Calculated properties

compound; space group; case; theory; remark; result
yttrium scandium gallium nitride (Y₃Sc₂Ga₃N₈); Cm, No. 8; keeping the Y₃Sc₂In₃N₈ lattice; r2SCAN meta-GGA; -; computed band gap 1.68 eV
TaNb3C4; Imm2; -; MACE-MPA-0 (machine-learned potential); without LO-TO splitting; highest zone-center phonon 524 cm⁻¹
CdHgSeTe; Pmm2, No. 25; -; DFT (PBE); -; formation energy -0.35 eV per atom
indium gallium telluride (InGa₃Te₄); P3m1, No. 156; keeping the InGa₃Se₄ lattice; HSE06 hybrid DFT; doubtful: the step to a band edge, which was taken from another method's bands, may not hold here; computed smallest direct gap 2.165 eV
indium aluminum gallium oxide (InAlGa₂O₆); R3, No. 146; under uniaxial strain of +2% in the [1-100] direction; DFT (PBE); -; volume 10.6 Å³ per atom
W₃MoS₄Se₄; Cm, No. 8; (100) biaxial strain, ε = +0.8%; PBE+D3(BJ); -; "lattice constant a 25.54 Å; lattice constant b 3.242 Å; lattice constant c 5.602 Å; density 7.977 g/cm³; mean distance to the nearest neighbour 2.450 Å; shortest distance from S to its first shell of neighbours 2.401 Å"
tantalum titanium molybdenum carbide (Ta₂TiMoC₂); P3m1, No. 156; -; PET-OMAD-S (machine-learned potential); -; bulk modulus 216 GPa
Ta4Mo2RuCo; R-3m; -1% biaxial strain in the (0001) plane; DFT (PBEsol); -; "lattice constant a 4.403 Å; lattice constant c 21.97 Å; density 14.53 g/cm³; mean distance to the nearest neighbour 2.699 Å; shortest distance from Co to its first shell of neighbours 2.695 Å; longest distance from Co to its first shell of neighbours 2.722 Å"
hafnium tungsten oxide (HfWO₅); Pm, No. 6; -; WC; doubtful: it includes the strain energy of another functional's geometry; formation energy -2.71 eV per atom
MgGeN₂; R3m, No. 160; -; DFT (PBEsol); doubtful; "shortest distance from Ge to its first shell of neighbours 1.774 Å; longest distance from Ge to its first shell of neighbours 1.774 Å"
copper indium oxide (CuInO₂); P4mm, No. 99; under an applied pressure of 6 GPa; DFT (PBE); -; "lattice constant a 3.936 Å; lattice constant c 3.040 Å; density 7.418 g/cm³; mean distance to the nearest neighbour 2.069 Å; shortest distance from Cu to its first shell of neighbours 1.973 Å; longest distance from Cu to its first shell of neighbours 1.973 Å"
strontium zirconium cobalt germanide (SrZrCo₄Ge₄); C2/m, No. 12; +2.25% biaxial strain parallel to (010), zero out-of-plane strain; DFT (PBEsol); -; "mean distance to the nearest neighbour 2.453 Å; shortest distance from Ge to its first shell of neighbours 2.288 Å; longest distance from Ge to its first shell of neighbours 2.662 Å"
Si₂GeSn; R3m, No. 160; under uniaxial strain of +2.4% in the [1-100] direction; rVV10; -; "energy relative to the unstrained cell 4.208 meV/atom; uniaxial stress, positive in tension 2.208 GPa"
intermetallic CoNi₂Cu₄; Imm2, No. 44; under uniaxial strain of +1.5% in the [010] direction; DFT (PBE); -; magnetic moment 0.32 μB per atom
AgAlTe2; P-3m1; +3% biaxial strain in the (0001) plane; DFT (PBE); -; "lattice constant a 4.192 Å; lattice constant c 6.866 Å; density 6.199 g/cm³; mean distance to the nearest neighbour 2.928 Å; shortest distance from Al to its first shell of neighbours 2.887 Å; longest distance from Al to its first shell of neighbours 2.887 Å"
CoCu2; Fm-3m; -; DFT-LDA; -; computed band gap 0.00 eV
thallium indium telluride (TlInTe₅); I-4, No. 82; I-4 chemical order, 33% hetero-pairs; PBE0; doubtful: it includes the strain energy of another functional's geometry; energy relative to the I-4 order with 100% unlike pairs 0.538 meV/atom
Zn4Te3S; Cc; P1 order with 42% unlike pairs; PW91; -; bulk modulus 48 GPa
tin silicide (Sn₃Si₅); Cmm2, No. 35; under uniaxial strain of +2% in the [100] direction; GFN1-xTB (tight binding); -; volume 24.7 Å³ per atom
Na2AgScF6; Fm-3m; -; r2SCAN meta-GGA; -; computed band gap 2.34 eV
GeSi₂; P3m1, No. 156; -; DFT (PBE); -; "lattice constant a 3.926 Å; lattice constant c 9.617 Å; density 3.332 g/cm³; mean distance to the nearest neighbour 2.392 Å"
lithium gallium molybdenum oxide (LiGaMo₂O₈); P-1, No. 2; (010) biaxial strain, ε = -2.4%; DFT (PBEsol); doubtful; electron effective mass 3.56 electron masses
cubic BaTiO3; Pm-3m; -; MACE-MPA-0 (machine-learned potential); -; lowest optical phonon at the zone centre (negative if imaginary) -234.1 cm⁻¹
In₃AlNSb₃; Pmm2, No. 25; (001) biaxial strain, ε = +0.5%; SCAN; -; computed band gap 0.00 eV